(0001) surface of α-Al₂O₃, hydroxylated with 15.3 bridging OH per nm², reaction O-H* + Al2Cl6 → O-Al2Cl5* + HCl (first ligand exchange), calculated in a cell of 1.37 square nanometers; r2SCAN+rVV10 (remark: this method missed its lab check on barriers; a barrierless path may exist; a higher saddle may lie on the way; other bonds change too; the path ends above the lowest product, and the step's own rise may be far lower); overall Ea (max. rise from any state to a later state, incl. desorption) 1.28 eV
hydroxylated anatase TiO₂(001) (4.7 terminal OH nm⁻²), reaction O-Ti(OiPr)3* → O-TiH(OiPr)2* + Me2C=O (β-hydride elimination; following O-H* + Ti(OiPr)4 → O-Ti(OiPr)3* + iPrOH; the grafted Ti is bonded to one O and one OH of the surface), cell cross-section 1.28 nm² parallel to the surface; rev-vdW-DF2//r2SCAN+rVV10 (remark: not checked against measurements; the path ends above the lowest product, and the step's own rise may be far lower; the saddle may be that of another motion); effective energy barrier including the desorption step (largest climb from any state to any later state) 2.53 eV
(101) surface of α-cristobalite SiO₂ with 4.9 Q³ silanols per nm², reaction O-AlMeCl* + OH → O-AlCl(CH2)* + H2O (hydrogen abstraction by a radical; following O-H* + AlMe2Cl → O-AlMeCl* + CH4; the grafted Al is bonded to one O and one OH of the surface), calculated in a cell of 1.63 square nanometers; rev-vdW-DF2//r2SCAN+rVV10 (remark: not checked against measurements; no saddle was found); overall Ea (max. rise from any state to a later state, incl. desorption) 0.36 eV
ScF₃(100) at its fivefold site, ligand transfer F* + BCl3 → Cl* + BFCl2, which hands Cl to a top Sc atom (originally bonded to 5 F; already with 1 Cl in place of as many F), simulation cell with a 1.62 nm² cross-section parallel to the surface; ωB97M-V//r2SCAN+rVV10 (remark: r2SCAN+rVV10 missed its lab check on barriers; a higher saddle may lie on the way; a lower path may exist; other bonds change too; the barrier may be largely the molecule's release from another site; the product has a lower form; the saddle covers only part of the step; the saddle may be that of another motion); overall activation barrier including product desorption (maximum energy increase from any state to a subsequent one) 1.48 eV
F diffusion into the Cu(100) surface, the most weakly bound atom of an adsorbed layer of 10.2 F atoms/nm² (6 per cell), with the others left on the surface, from its most stable site on the surface to that 2.15 to 4.3 Å deep; BEEF-vdW on rescaled rev-vdW-DF2 geometries (remark: not checked against measurements; a lower route may have been missed; the saddle leads to a state with another adatom moved); energy barrier for the entire pathway, neglecting zero-point vibrational energy 2.26 eV
outward O diffusion at Rh(111), O_sub → O_ads between lowest-energy sites, starting depth ≤ 2.15 Å, weakest-bound of 8 adatoms per cell (14.2 nm⁻²), the rest coadsorbed; r2SCAN+rVV10 on rescaled rev-vdW-DF2 geometries (remark: not checked against measurements; the slab may have a lower magnetic state; the saddle leads to a state with a displaced host atom); energy barrier for the entire pathway, neglecting zero-point vibrational energy 1.33 eV
O migration toward the Si-terminated (011) face of PtSi from below, b shortest, c longest axis, 1.3 O atoms/nm², from the most stable site 2.37–4.73 Å below the surface to the most stable one up to 2.37 Å below; r2SCAN+rVV10 on rescaled rev-vdW-DF2 geometries (remark: not checked against measurements); energy barrier for the entire pathway, neglecting zero-point vibrational energy 0.82 eV
C diffusion into the Mo(111) surface, 1.9 C/nm², most stable site at depth ≤ 2.15 Å → most stable site at 2.15–4.3 Å depth; r2SCAN+rVV10 on rescaled rev-vdW-DF2 geometries (remark: the same calculation in rev-vdW-DF2 missed its lab check); energy barrier for the entire pathway, neglecting zero-point vibrational energy 1.77 eV
β-phase Si₃N₄ (0001) surface functionalized with NH₂ at 6.0 groups/nm² and NH at 6.0 groups/nm², etch step (*N)2(*NH)Si(CH3) + HF(g) + H2O(g) → (*N)2SiF(CH3)···*NH2 + H2O(g) (HF adding across the Si-N back bond (to *NH), with H2O as the proton's relay), computational cell spanning 1.50 nm² in the surface plane; HSE06-D3(BJ)//r2SCAN+rVV10 (remark: r2SCAN+rVV10 missed its lab check on barriers; a better way to the gas may need less; a proton is already shared or passed in the adsorbed state); overall Ea (max. rise from any state to a later one, incl. desorption) 1.99 eV
Cl-covered monoclinic HfO₂(-111), 9.2 Cl atoms/nm², ligand transfer Cl* + HI → I* + HCl, which hands I to a top Hf atom (originally bonded to 4 O and 3 Cl), simulation cell with a 1.31 nm² cross-section parallel to the surface; RPBE//r2SCAN+rVV10 (remark: r2SCAN+rVV10 missed its lab check on barriers; a lower path may exist; includes the strain of a crowded layer; the product has a lower form; the saddle may be that of another motion); overall activation barrier including product desorption (maximum energy increase from any state to a subsequent one) 1.73 eV
inward diffusion of P at the Pt(111) surface, 2.1 P atoms/nm², from its most stable site on the surface to that up to 2.15 Å deep; rev-vdW-DF2 (remark: not checked against measurements; the highest saddle may be that of a move along the surface); energy barrier for the entire pathway, neglecting zero-point vibrational energy 1.54 eV; zero-point energy correction to the barrier 0 eV; attempt frequency ν0 (T = 300 °C) 3.9e+12 s⁻¹
inward diffusion of O at the stepped Ru(10-15) surface, the most weakly bound atom of an adsorbed layer of 14.8 O atoms/nm² (15 per cell), with the others left on the surface, from its most stable site on the surface to that up to 2.15 Å deep; r2SCAN+rVV10 on rescaled rev-vdW-DF2 geometries (remark: not checked against measurements; the highest saddle may be that of a move along the surface); energy barrier for the entire pathway, neglecting zero-point vibrational energy 2.39 eV
AlOF in the amorphous phase, ligand transfer F* + SiCl(CH3)3 → Cl* + SiF(CH3)3, which hands Cl to a top Al atom (originally bonded to 4 F and 2 O), simulation cell with a 1.39 nm² cross-section parallel to the surface; ωB97M-V//r2SCAN+rVV10 (remark: r2SCAN+rVV10 missed its lab check on barriers; a more strongly bound state lies off this path; one site of one small amorphous model; the starting site has a lower form); overall activation barrier including product desorption (maximum energy increase from any state to a subsequent one) 1.29 eV
monoclinic ZrO₂(-111) surface, hydroxylated to 2.3 terminal OH nm⁻² and 2.3 bridging OH nm⁻², with 2.3 H₂O nm⁻², reaction O-H* + Hf(NEtMe)4 → O-Hf(NEtMe)3* + HNEtMe (first ligand exchange), cell cross-section 1.33 nm² parallel to the surface; RPBE//r2SCAN+rVV10 (remark: r2SCAN+rVV10 missed its lab check on barriers; a higher saddle may lie on the way; the path ends above the lowest product, and the step's own rise may be far lower; the saddle covers only a later part of the step); effective energy barrier including the desorption step (largest climb from any state to any later state) 1.10 eV
HfF4(100) with one added HfF4 unit, ligand transfer F* + Sn(acac)2 → acac* + SnF(acac), which hands acac to the added Hf atom (originally bonded to 6 F), 1.52 nm² cell; r2SCAN+rVV10 (remark: this method missed its lab check on barriers; a lower path may exist; a more strongly bound state lies off this path); overall activation barrier including product desorption (maximum energy increase from any state to a subsequent one) 1.48 eV
InF3(01-12), ligand transfer F* + BCl3 → Cl* + BFCl2, which hands Cl to a top In atom (originally bonded to 6 F; already with 2 Cl in place of as many F), 1.17 nm² cell; HSE06-D3(BJ)//r2SCAN+rVV10 (remark: r2SCAN+rVV10 missed its lab check on barriers; other bonds change too; the product has a lower form; the saddle may be that of another motion); overall activation barrier including product desorption (maximum energy increase from any state to a subsequent one) 1.50 eV